First-principles data

We ran r²SCAN+rVV10 on BaZrO<sub>3</sub>(100) (Pm-3m) covered by MnSb(10-10) (P6<sub>3</sub>/mmc), lattice match 2 and found that its shortest distance across the interface is 2.26 Å and its interface dipole is 2.75 eV.
We ran r²SCAN+rVV10 on CdF<sub>2</sub>(111) (Fm-3m) covered by Ti<sub>6</sub>O(0001) (P-31c) and found that its shortest distance across the interface is 1.99 Å and its interface dipole is 0.383 eV.
We ran r²SCAN+rVV10 on Na<sub>2</sub>Te(111) (Fm-3m) covered by PtSe<sub>2</sub>(0001) (P-3m1) and found that its shortest distance across the interface is 2.93 Å and its interface dipole is 0.895 eV.
When BiAlO<sub>3</sub>(11-20) (R3c) covered by GaP(110) (F-43m) is calculated with r²SCAN+rVV10, the shortest distance across the interface is 1.87 Å and the interface dipole is 0.139 eV.
When AlN(10-10) (P6<sub>3</sub>mc) covered by V<sub>5</sub>Si<sub>3</sub>(101) (I4/mcm) is calculated with r²SCAN+rVV10, the shortest distance across the interface is 1.82 Å and the interface dipole is -0.0615 eV.
We ran r²SCAN+rVV10 on InSe(0001) (P-6m2) covered by Pt(111) (Fm-3m) and found that its shortest distance across the interface is 2.54 Å and its interface dipole is 1.08 eV.
We ran r²SCAN+rVV10 on FeP<sub>2</sub>(101) (Pnnm) covered by ErAs(100) (Fm-3m) and found that its shortest distance across the interface is 2.44 Å and its interface dipole is -0.592 eV.
We ran r²SCAN+rVV10 on Fm-3m Al(111) on Pna21 MgGeN2(100) and found that its shortest distance across the interface is 1.85 Å and its interface dipole is 0.288 eV.
We ran r²SCAN+rVV10 on SiO<sub>2</sub>(10-10) (P3<sub>2</sub>21) covered by NdCd(111) (Pm-3m) and found that its shortest distance across the interface is 2.34 Å.
We ran r²SCAN+rVV10 on Si(100) (Fd-3m) covered by BaO(100) (Fm-3m), lattice match 2 and found that its shortest distance across the interface is 1.65 Å and its interface dipole is -2.73 eV.
We ran r²SCAN+rVV10 on AlGaN<sub>2</sub>(010) (Pmc2<sub>1</sub>) [wurtzite (10-10)] covered by Ni<sub>3</sub>B(001) (Pnma) and found that its shortest distance across the interface is 1.45 Å and its interface dipole is 1.10 eV.
We ran r²SCAN+rVV10 on P63/mmc Ti2GaC(0001) on P42/mnm MgSb2O6(101) and found that its shortest distance across the interface is 1.94 Å and its interface dipole is -0.260 eV.
We ran r²SCAN+rVV10 on Sb<sub>2</sub>S<sub>3</sub>(101) (Pnma) covered by YH<sub>2</sub>(110) (Fm-3m) and found that its shortest distance across the interface is 2.68 Å and its interface dipole is -2.92 eV.
When AlN(11-20) (P6<sub>3</sub>mc) covered by Sb(0001) (R-3m) is calculated with r²SCAN+rVV10, the shortest distance across the interface is 2.21 Å and the interface dipole is -0.00804 eV.
We ran r²SCAN+rVV10 on PbTiO<sub>3</sub>(100) (P4mm) covered by TaN(11-20) (P-62m) and found that its shortest distance across the interface is 2.00 Å and its interface dipole is 0.821 eV.
We ran r²SCAN+rVV10 on MgSiAs<sub>2</sub>(101) (I-42d) covered by In(110) (I4/mmm), lattice match 2 and found that its shortest distance across the interface is 2.63 Å and its interface dipole is -0.228 eV.
When GaN(100) (F-43m) covered by ZrN(100) (Fm-3m) is calculated with r²SCAN+rVV10, the shortest distance across the interface is 2.23 Å and the interface dipole is -5.18 eV.